amorphous InGaZnO4 of low density (4.75 g/cm³), In atom (bonded to 5 O at 2.05 to 2.20 Å), defect-free, quenched sample 5 | r2SCAN with semicore states (remark: such values missed their lab check, which had only other elements; a learned potential made the glass) | ¹¹⁵In nuclear quadrupole coupling constant (C_Q) 244 MHz